With PBEsol, we obtain for the (10-10) ordered Sn0.5Ge0.5 surface (P6_3mc) (film thickness: 7.5 Å, termination: H) a film thickness t between the outermost non-hydrogen atom centers of 4.895 Å and a minimum pair distance r_min (H atoms omitted) of 2.625 Å.

Calculations on the (11-20) hexagonal-diamond germanium surface (P6_3/mmc) (film thickness: 4.1 Å, termination: H) with PBE yield a film thickness t between the outermost non-hydrogen atom centers of 1.931 Å and a minimum pair distance r_min (H atoms omitted) of 2.449 Å.

With PBEsol, we obtain for the (11-20) ordered Si0.5Ge0.5 surface (P3m1) (film thickness: 5.9 Å, termination: H) a film thickness t between the outermost non-hydrogen atom centers of 3.984 Å and a minimum pair distance r_min (H atoms omitted) of 2.350 Å.